[r²SCAN] AlPd2Pt in I4/mcm, No. 140: density of states within about 0.2 eV of the Fermi level = 0.534 states/eV per atom